DFT results

tetragonal Ba2Sr4PbFe4O10Br6 (P-4m2, tetragonal) by r2SCAN+U => net magnetization 0.00 μB/atom
monoclinic HfO(SeO3) (C2/c, monoclinic) by r2SCAN+D4 => calculated Eg 4.50 eV